hydroxylated rutile SnO2(110), with 4.7 terminal OH and 4.7 bridging OH per nm², In atom (in C2H6In; bonded to 2 C, and to 2 O of the surface) of the adsorbed product of the step O-H* + InMe3 → O-InMe2* + CH4, coverage 0.78 per nm²; HSE06 ΔSCF on r2SCAN+rVV10 geometries (remark: not checked against measurements; the product may have lower forms); core-level In 3d5/2 binding-energy shift (relative to In bonded to 3 C in gaseous InMe3): -0.58 eV